At the DFT-r2SCAN level, orthorhombic FeIrNbRu [No. 47] shows a shortest Fe–Ir bond length of 2.67 angstrom and a shortest Nb–Ru bond length of 2.67 angstrom.
At the DFT-r2SCAN level, orthorhombic CuIrZr [No. 63] shows a nearest-neighbour Cu–Cu distance of 2.55 angstrom, a shortest Ir–Cu bond length of 2.62 angstrom and a shortest Zr–Ir bond length of 2.72 angstrom.
According to r²SCAN+U+rVV10, RaCoCl4 [I41/amd] has a shortest Co–Cl bond length of 2.27 angstrom and a shortest Ra–Cl bond length of 3.19 angstrom.
At the r²SCAN+rVV10 level, monoclinic Rb₃Sb₂Te₆Zr [No. 12] shows a shortest Zr–Te bond length of 2.96 angstrom, a shortest Sb–Te bond length of 3.09 angstrom and a shortest Rb–Te bond length of 3.59 angstrom.
At the DFT-r2SCAN level, cubic La₇Mg [No. 225] shows a nearest-neighbour La–La distance of 3.67 angstrom and a shortest La–Mg bond length of 3.67 angstrom.
At the DFT-r2SCAN level, Li2InIO6 [R3] shows a shortest I–O bond length of 1.87 angstrom, a shortest Li–O bond length of 1.95 angstrom and a shortest In–O bond length of 2.11 angstrom.
According to r²SCAN+U, cubic La₂MnNiO₆ [No. 225] has a shortest Mn–O bond length of 1.88 angstrom, a shortest Ni–O bond length of 1.98 angstrom and a shortest La–O bond length of 2.73 angstrom.
According to r²SCAN+U, monoclinic CaCu₃Mn₂O₁₂Ru₂ [No. 12] has a shortest Cu–O bond length of 1.89 angstrom, a shortest Ru–O bond length of 1.94 angstrom, a shortest Mn–O bond length of 1.96 angstrom and a shortest Ca–O bond length of 2.54 angstrom.